First-principles data

* SiC(110) (F-43m)/cubic BP(110): r²SCAN+rVV10 with dielectric-dependent hybrid r²SCAN band edges (remark: this method missed its lab check) CBO (SiC relative to BP) -1.19 eV
* F-43m InAs(110) on F-43m GaSb(110): r²SCAN+rVV10 with HSE06 band edges (remark: this method missed its lab check) CBO (InAs relative to GaSb) -0.90 eV [observed: the interface of GaSb with InAs: conduction band offset = 0.92 eV (in size)]
* tetragonal CuGaSe2(110)/tetragonal CuInS2(110): r²SCAN+rVV10 with dielectric-dependent hybrid r²SCAN band edges (remark: this method missed its lab check) CBO (CuGaSe2 relative to CuInS2) 0.38 eV
* cubic AlP(110)/cubic GaAs(110): HSE (remark: this method missed its lab check) CBO (AlP relative to GaAs) -0.27 eV
* cubic BP(100)/cubic GaN(100), lattice match 2: HSE (remark: this method missed its lab check) CBO (BP relative to GaN) 1.11 eV
* F-43m InP(110) on F-43m CdS(110): r²SCAN+rVV10 with HSE06 band edges (remark: this method missed its lab check) CBO (InP relative to CdS) 0.16 eV [observed: the interface of InP with CdS: conduction band offset = 0.3 eV (CdS's edge is the higher, (110) face, crystalline CdS on InP(110), photoemission)]
* cubic GaAs(110)/cubic Ge(110): r²SCAN+rVV10 with HSE06 band edges (remark: this method missed its lab check) CBO (GaAs relative to Ge) 0.06 eV [observed: the interface of Ge with GaAs: conduction band offset = 0.27 eV (GaAs's edge is the higher)]
* cubic Ge(110)/B3 BeTe(110): r²SCAN+rVV10 (remark: this method missed its lab check) CBO (Ge relative to BeTe) -0.75 eV
* cubic ZnTe(110)/chalcopyrite CuInTe2(110): r²SCAN+rVV10 with dielectric-dependent hybrid r²SCAN band edges (remark: this method missed its lab check) CBO (ZnTe relative to CuInTe2) 0.94 eV
* cubic Ge(110)/cubic ZnSe(110): r²SCAN+rVV10 with HSE06 band edges (remark: this method missed its lab check) CBO (Ge relative to ZnSe) -0.12 eV [observed: the interface of Ge with ZnSe: conduction band offset = 0.51 eV (in size, average value, amorphous and crystalline Ge, photoemission)]
* hexagonal ZnO(10-10)/rhombohedral Al2O3(01-12): r²SCAN+rVV10 with HSE06 band edges (remark: this method missed its lab check) CBO (ZnO relative to Al2O3) -4.19 eV
* F-43m BeSe(110) on I-42d CuGaS2(110): HSE (remark: this method missed its lab check) CBO (BeSe relative to CuGaS2) 0.71 eV
* F-43m AlAs(110) on I-42d CuAlSe2(110): r²SCAN+rVV10 with HSE06 band edges (remark: this method missed its lab check) CBO (AlAs relative to CuAlSe2) -0.07 eV
* B1 MgO(100)/TiO2(100) (P42/mnm): r²SCAN+rVV10 (remark: this method missed its lab check) CBO (MgO relative to TiO2) 3.23 eV
* F-43m BN(110) on Fd-3m C(110), fit 2: HSE (remark: this method missed its lab check) CBO (BN relative to C) -1.03 eV
* F-43m BeS(110) on F-43m BAs(110): HSE (remark: this method missed its lab check) CBO (BeS relative to BAs) -0.19 eV